Calculated properties

At the r2SCAN level, the (100) surface plane of B2 Ca1 Co2 N1 in I4/mmm, No. 139 (6.9 Å thin film) shows a magnetic moment per atom of 0.30 μB/atom. According to HSE06, the (100) surface plane of Ga2 Hf2 Ti1 in P4/mbm, No. 127 (10.4 Å thin film) has a magnetic moment per atom of 0.49 μB/atom. At the HSE06 level, the (11-20) surface of Mn4GaC2As in P-6m2 (5.8 Å film) shows a magnetic moment per atom of 1.46 μB/atom. According to LDA, Cu2 Ir1 Ni3 in P-3m1, No. 164 (remark: doubtful) has a magnetic moment per atom of 0.15 μB/atom. According to r2SCAN+rVV10, B2 Fe2 La3 N3 in I4/mmm, No. 139 has a magnetic moment per atom of 0.29 μB/atom. At the rVV10 level, a (001)-oriented slab of In1 Rh2 Ta2 (~8 Å thick, indexed on the ordered crystal's axes, outermost Ta replaced by V) shows a magnetic moment per atom of 0.92 μB/atom. According to PBEsol, Ni4 Rh1 in I4/mmm, No. 139 has a magnetic moment per atom of 0.62 μB/atom. According to r2SCAN+rVV10, the (001) surface plane of Fe4 Pd2 Pt3 in C2/m, No. 12 (7.7 Å thin film) has a magnetic moment per atom of 1.69 μB/atom. According to r2SCAN, the (10-10) surface of MnCuGa in P-62m (8.1 Å film) has a magnetic moment per atom of 1.35 μB/atom. At the TASK level, Fe1 Li1 O6 Ti2 in R3, No. 146 (remark: not the ground state) shows a magnetic moment per atom of 0.50 μB/atom. At the r2SCAN+D3(BJ)-ATM level, CuC4N2H4Cl2 in C2/m shows a magnetic moment per atom of 0.08 μB/atom. At the PBEsol level, Co3 Rh2 in I4/mmm, No. 139 shows a magnetic moment per atom of 1.03 μB/atom.